Task: estimate the RPBE ΔSCF on r2SCAN+rVV10 geometries result for a surface Mo atom (bonded to H and 10 Mo, and to C of the adsorbate; level with the adsorbate-free surface's top heavy atom; one of 2 alike) beside intact adsorbed Pt(MeCp)Me3 on adsorbate-free Mo(110) (coverage 0.89 × 10¹⁴ cm⁻²) (remark: its lab check passed, but had no case like this; partly dissociated, with a bond stretched by over 18%).
Answer: EB(Mo 3d5/2) (EF = 0, calibrated to one experimental line) 227.60 eV and Mo 3d5/2 relative binding energy (substrate line set to zero) -0.29 eV